Calculated properties

formula, space group, case, method, remark, result
InGaZnO4, P2/m, "Mg on Zn's site next to a vacancy of Zn, Ga and Zn ordered in rows, charge -2, atom: Mg with 5 O at 1.96 to 2.08 Å, part of the defect", PBEsol ΔSCF on r2SCAN geometries, "such values missed their lab check, which had only other elements; the frozen core may make Mg's shifts 10 to 20% too large", core-level Mg 2p binding-energy shift (relative to Mg on Zn's site at charge 0) -0.82 eV
anatase (titanium dioxide), -, "vacancy-magnesium pair (Vac_O–Mg_Ti), charge 0, atom: Mg with 5 O at 1.96 to 2.01 Å, part of the defect", HSE06 ΔSCF on r2SCAN geometries, "such values missed their lab check, which had only other elements; the frozen core may make Mg's shifts 10 to 20% too large", core-level Mg 2p binding-energy shift (relative to Mg on Ti's site at charge -2) 0.47 eV
magnesium oxide, -, "interstitial hydrogen atom, charge +1, atom: Mg with 1 H at 1.93 Å and 6 O at 1.97 to 2.29 Å, 1.9 Å from the defect", HSE06 ΔSCF on r2SCAN geometries, "such values missed their lab check, which had only other elements; the frozen core may make Mg's shifts 10 to 20% too large", core-level Mg 2p binding-energy shift (relative to the perfect crystal) 0.67 eV
monoclinic hafnium oxide, -, "magnesium incorporated on the hafnium sublattice, charge 0, atom: Mg with 7 O at 2.03 to 2.33 Å, part of the defect", r2SCAN ΔSCF, "such values missed their lab check, which had only other elements; the frozen core may make Mg's shifts 10 to 20% too large", core-level Mg 2p binding-energy shift (relative to Mg on Hf's site at charge -2) 0.59 eV; initial-state part of the Mg 2p shift (relative to Mg on Hf's site at charge -2) 0.59 eV; final-state (screening) part of the Mg 2p shift (relative to Mg on Hf's site at charge -2) 0.00 eV
α-quartz silica, -, "magnesium-magnesium pair (Mg_Si–Mg_Si), charge 0, atom: Mg with 4 O at 1.89 to 2.27 Å, part of the defect", PBEsol ΔSCF on r2SCAN geometries, "such values missed their lab check, which had only other elements; the frozen core may make Mg's shifts 10 to 20% too large", core-level Mg 2p binding-energy shift (relative to Mg on Si's site at charge -2) 4.43 eV
gallium nitride, -, "magnesium-boron pair (Mg_Ga–B_Ga), charge -1, atom: Mg with 4 N at 2.02 to 2.09 Å, part of the defect", HSE06 ΔSCF on r2SCAN geometries, "such values missed their lab check, which had only other elements; the frozen core may make Mg's shifts 10 to 20% too large", core-level Mg 2p binding-energy shift (relative to Mg on Ga's site at charge -1) 0.20 eV
C, Fd-3m, "Mg on C's site next to interstitial H, charge -1, atom: Mg with 1 H at 1.56 Å and 10 C at 1.78 to 2.51 Å, part of the defect", PBEsol ΔSCF on r2SCAN geometries, "such values missed their lab check, which had only other elements; the frozen core may make Mg's shifts 10 to 20% too large", core-level Mg 2p binding-energy shift (relative to Mg on C's site at charge -2) 2.52 eV
zinc oxide, -, "vacancy-magnesium pair (Vac_Zn–Mg_Zn), charge -2, atom: Mg with 4 O at 1.88 to 2.00 Å, part of the defect", PBEsol ΔSCF on r2SCAN geometries, "such values missed their lab check, which had only other elements; the frozen core may make Mg's shifts 10 to 20% too large", core-level Mg 2p binding-energy shift (relative to Mg on Zn's site at charge 0) -0.96 eV
HfZrO4, Pc, "Mg on Hf's site next to a vacancy of O, polar orthorhombic phase, Hf and Zr in alternate (001) planes, charge 0, on the O site with 2 Hf at 2.04 to 2.13 Å and 1 Zr at 2.17 Å, atom: Mg with 6 O at 2.04 to 2.42 Å, part of the defect", r2SCAN ΔSCF, "such values missed their lab check, which had only other elements; the frozen core may make Mg's shifts 10 to 20% too large", core-level Mg 2p binding-energy shift (relative to Mg on Hf's site at charge -2) 0.44 eV; initial-state part of the Mg 2p shift (relative to Mg on Hf's site at charge -2) 0.48 eV; final-state (screening) part of the Mg 2p shift (relative to Mg on Hf's site at charge -2) -0.04 eV
alpha-Al2O3, R-3c, "C on Al's site next to Mg on Al's site, charge 0, atom: Mg with 6 O at 1.93 to 2.09 Å, part of the defect", HSE06 ΔSCF on r2SCAN geometries, "such values missed their lab check, which had only other elements; the frozen core may make Mg's shifts 10 to 20% too large", core-level Mg 2p binding-energy shift (relative to Mg on Al's site at charge -1) 0.85 eV
4H-silicon carbide, -, "hydrogen-magnesium pair (Hᵢ–Mg_Si), 4H polytype, charge -1, on the Si site with 4 C at 1.88 to 1.89 Å, atom: Mg with 1 H at 1.73 Å and 4 C at 2.00 to 2.55 Å, part of the defect", PBEsol ΔSCF on r2SCAN geometries, "such values missed their lab check, which had only other elements; the frozen core may make Mg's shifts 10 to 20% too large", core-level Mg 2p binding-energy shift (relative to Mg on Si's site at charge -2) 1.03 eV
m-zirconia, -, "hydrogen-magnesium pair (Hᵢ–Mg_Zr), charge -1, atom: Mg with 7 O at 2.07 to 2.54 Å and 1 H at 2.11 Å, part of the defect", r2SCAN ΔSCF, "such values missed their lab check, which had only other elements; the frozen core may make Mg's shifts 10 to 20% too large", core-level Mg 2p binding-energy shift (relative to Mg on Zr's site at charge -2) 0.29 eV; initial-state part of the Mg 2p shift (relative to Mg on Zr's site at charge -2) 0.32 eV; final-state (screening) part of the Mg 2p shift (relative to Mg on Zr's site at charge -2) -0.03 eV
β-silicon nitride, -, "magnesium-carbon pair (Mg_Si–C_N), charge -1, on the N site with 3 Si at 1.73 Å, atom: Mg with 3 N at 1.93 to 1.94 Å and 1 C at 2.10 Å, part of the defect", HSE06 ΔSCF on r2SCAN geometries, "such values missed their lab check, which had only other elements; the frozen core may make Mg's shifts 10 to 20% too large", core-level Mg 2p binding-energy shift (relative to Mg on Si's site at charge -2) 0.45 eV
aluminum nitride, -, "vacancy-magnesium pair (Vac_N–Mg_Al), charge +2, atom: Mg with 3 N at 1.95 to 1.98 Å, part of the defect", HSE06 ΔSCF on r2SCAN geometries, "such values missed their lab check, which had only other elements; the frozen core may make Mg's shifts 10 to 20% too large", core-level Mg 2p binding-energy shift (relative to Mg on Al's site at charge -1) 2.34 eV